DFT results

Crystal & Symmetry & Case & Method & Remark & EA [eV] \\
\hline
monoclinic Y5ScN6(010) & C2/m & 5.1 Å film & HSE & - & 2.4 \\
YbHgSn & P63mc & (11-20) surface, 7.2 Å film & HSEsol & doubtful & 4.0 \\
monoclinic Al3BNP3(010) & Cm & 7.0 Å film & HSE12 & - & 3.8 \\
orthorhombic GaAlNAs(100) & Pmn2_1 & 5.2 Å film & HISS & - & 3.9 \\
monoclinic Ba4Bi2S(110) & C2/m & 8.9 Å film & TASK & - & 0.5 \\
rhombohedral InBiTe2(11-20) & R-3m & 4.5 Å film & HSE & - & 3.7 \\
Cs2Al2P2S & C2/m & (010) surface, 5.9 Å film & WC & - & 2.3 \\
RbAgH2Br4 & I222 & (010) surface, 8.1 Å film & r2SCAN+D3(BJ)-ATM & - & 2.5 \\
Cs2PbSn2Te4 & C2/m & (010) surface, 6.6 Å film & r²SCAN & - & 3.0 \\
LiScSi2O6 pyroxene(001) & C2/c & 7.5 Å film & r2SCAN+D3(BJ) & - & 3.4 \\
PbClBr & Pnma & (110) surface, 5.9 Å film & rev-vdW-DF2 & - & 3.4 \\
Na2Li2HfO4 & C2/m & (001) surface, 6.1 Å film & HSE & - & 0.9 \\
orthorhombic ordered Sn0.4Ge0.6Se0.2Te0.8(100) & Imm2 & 4.2 Å film & TM & - & 4.1 \\
monoclinic Ag2In2GeO6(010) & C2/m & 9.5 Å film & mBEEF & - & 4.1 \\
TlSe-type KInS2 & I4/mcm & (100) surface, 15.4 Å film & PBEsol+D3 & - & 3.8 \\
CdHg2Se2Te & Cmc21 & (100) surface, 19.8 Å film & LDA & - & 5.0 \\